formula	space group	method	mean atomic volume [Å³ per atom]
WC-type ZrSe	No. 187	SevenNet-0 (machine-learned potential)	20.5